| compound | space group | case | theory | remark | principal ¹²¹Sb hyperfine value (smallest in size) [MHz] | principal ¹²¹Sb hyperfine value (middle in size) [MHz] | principal ¹²¹Sb hyperfine value (largest in size) [MHz] |
|---|---|---|---|---|---|---|---|
| HfZrO4 | Pc | antimony-on-hafnium substitution, polar orthorhombic phase, Hf and Zr in alternate (001) planes, charge 0, spin 1/2, about C1 symmetry, nucleus: Sb with 6 O at 2.02 to 2.33 Å, part of the defect and with the most spin | HSE06 | this charge is never the stable one; the isotropic part lacks core polarization | 15923 | 15929 | 16184 |